Calculated properties

Formula	Symmetry	Case	Method	Calculated Eg [eV]
In2CS(11-20) slab	P3m1, trigonal	film 5.7 angstroms in thickness	DFT-PBEsol	0.20